crystal; symmetry; theory; calculated minimum direct band gap [eV]; experiment
rock-salt SnTe; Fm-3m; hybrid DFT (HSE06); 0.250; band gap = 0.18 eV (NaCl type, at L)